{"compound": "LaTiVO₆", "space_group": "P1̄", "system": "spin polarization neglected", "method": "r²SCAN", "density [g/cm³]": 4.38, "cohesive energy [eV/atom]": 6.64}
{"compound": "Sr3YFeN4", "space_group": "P21", "method": "r²SCAN", "density [g/cm³]": 4.73, "energy above competing phases [meV/atom]": 49, "cohesive energy [eV/atom]": 4.72, "states at Fermi level [per eV per atom]": 0.05}
{"compound": "La₂V₅Sb₃", "space_group": "P3̄m1", "method": "r²SCAN+rVV10", "density [g/cm³]": 6.33, "energy above competing phases [meV/atom]": 273, "cohesive energy [eV/atom]": 4.61, "states at Fermi level [per eV per atom]": 0.58}
{"compound": "Ni2NbSi", "space_group": "P63/mmc", "method": "r²SCAN", "density [g/cm³]": 7.92, "energy above competing phases [meV/atom]": 92, "cohesive energy [eV/atom]": 5.64, "states at Fermi level [per eV per atom]": 0.56}
{"compound": "In2RuO5", "space_group": "P-3c1", "method": "r²SCAN", "density [g/cm³]": 7.36, "energy above competing phases [meV/atom]": 109, "cohesive energy [eV/atom]": 4.66, "states at Fermi level [per eV per atom]": 0.08}
{"compound": "Zr₅Os₃C", "space_group": "P4/mmm", "method": "r²SCAN", "density [g/cm³]": 11.10, "energy above competing phases [meV/atom]": 42, "cohesive energy [eV/atom]": 7.34, "states at Fermi level [per eV per atom]": 0.48}
{"compound": "Au₂MoO₄", "space_group": "P4₂/mcm", "method": "r²SCAN", "density [g/cm³]": 8.16, "cohesive energy [eV/atom]": 4.49}
{"compound": "VMnC", "space_group": "P4/mmm", "method": "r²SCAN", "density [g/cm³]": 5.89, "energy above competing phases [meV/atom]": 124, "cohesive energy [eV/atom]": 5.47, "states at Fermi level [per eV per atom]": 0.63}
{"compound": "CrFe₅C₃", "space_group": "P2/m", "method": "GGA-PBEsol", "density [g/cm³]": 7.38, "energy above competing phases [meV/atom]": 31, "states at Fermi level [per eV per atom]": 0.90}
{"compound": "vanadium pentoxide", "space_group": "C2/m", "method": "r²SCAN+rVV10", "density [g/cm³]": 3.80, "cohesive energy [eV/atom]": 5.80, "experimental value": "V2O5 (Pmmn): density 3.357 g/cm³, cohesive energy 5.6292 eV per atom (0 K)"}
{"compound": "ZrIrS₄", "space_group": "Pm", "method": "r²SCAN+rVV10", "density [g/cm³]": 5.86, "cohesive energy [eV/atom]": 5.32, "states at Fermi level [per eV per atom]": 0.602}
{"compound": "PdB₃", "space_group": "P1̄", "method": "r²SCAN", "density [g/cm³]": 6.16, "energy above competing phases [meV/atom]": 60, "cohesive energy [eV/atom]": 5.71, "states at Fermi level [per eV per atom]": 0.11}
{"compound": "Ti4Te5", "space_group": "C2/c", "method": "r²SCAN+rVV10", "density [g/cm³]": 6.26, "energy above competing phases [meV/atom]": 19, "cohesive energy [eV/atom]": 4.42, "states at Fermi level [per eV per atom]": 0.56}
{"compound": "Ga₂SiS₅", "space_group": "P1̄", "method": "r²SCAN+rVV10", "density [g/cm³]": 2.59, "energy above competing phases [meV/atom]": 51, "cohesive energy [eV/atom]": 4.02}
{"compound": "YIF₈", "space_group": "P1", "method": "r²SCAN+rVV10", "density [g/cm³]": 3.19, "energy above competing phases [meV/atom]": 153, "cohesive energy [eV/atom]": 3.99}
{"compound": "chromium germanium carbide MAX phase", "space_group": "P6₃/mmc", "method": "r²SCAN", "density [g/cm³]": 6.72, "states at Fermi level [per eV per atom]": 0.39, "experimental value": "density 6.88 g/cm³"}